Simulation summary

Within DFT-LDA, a (10-10)-oriented surface of AlGa2Y6 [P-62m] (20.2 Å thick) is found to have a work function φ of 3.03 eV.
Within PBEsol+DMFT, P_{Se} (site 2 of 2) in CrS4Se2V2 [P3m1] (substituted fraction x = 1/8) is found to have a highest long-lived on-site d-electron moment in the paramagnetic (PM) phase of 0.518 Bohr magnetons and a largest instantaneous d-shell moment m_inst of 2.122 Bohr magnetons.
A (11-20)-oriented surface of Co2IrNi [P-6m2] (6.5 Å thick) was studied in GGA-PBEsol, where its work function φ equals 4.69 eV.
A neutral Sn-on-Sb antisite in Ag2SnSbTe4 [P2/m] (32-atom cell, from the pure elements) was studied in HSE (remark: doubtful: it includes the strain energy of another functional's geometry), where its formation energy E_f equals -0.35 eV.
Within MS2, Al_{Sb}^0 (site 2 of 2) in ordered AlAs0.6Sb0.4 [R3m] (40 atoms per supercell, pure elements as reference) (remark: doubtful: it includes the strain energy of another functional's geometry) is found to have a formation energy E_f of 2.05 eV.
A thin (10-10)-oriented layer of In3Ir2Sc3 (film thickness ~13 Å, plane indexed on the ordered lattice) was studied in HSE (remark: doubtful: this k-mesh is coarse for a metal), where its work function φ equals 3.46 eV.
Within HSE, CoNdSb2 [P4/nmm] is found to have a magnetization M of 1.34 μB/atom.
Within r²SCAN, Au_{Pt} in L1₁-ordered CuPt (substituted fraction x = 1/16) is found to have a density of states N(E) averaged over approximately EF ± 0.4 eV of 0.457 states/eV per atom.
A (100)-oriented surface of HfNb2Si2 [P4/mbm] (3.4 Å thick) was studied in GGA-PBEsol, where its density of states N(E) averaged over approximately EF ± 0.2 eV equals 1.528 states/eV per atom.
A neutral H interstitial in ScPdCuSn [F-43m] (32-atom cell) was studied in r2SCAN+D3(BJ), where its density of states N(E) averaged over approximately EF ± 0.4 eV equals 0.298 states/eV per atom.
Within HSE, V_{N}^0 (site 4 of 5) in GaInN5Sc3 [R3m] (cell size N_atoms = 40) is found to have a theoretical max. energy gap near EF of 0.618 eV and a theoretical gap between the highest occupied and lowest unoccupied levels of 0.000 eV.
Within PBEsol+SOC, Ru_{Zn} in chalcopyrite P2SiZn (doped with 10% ruthenium) is found to have a total magnetic moment per cell of 1.994 Bohr magnetons, a maximum local spin moment of 0.785 Bohr magnetons and a highest atom-resolved orbital moment mL in absolute value of 0.018 Bohr magnetons.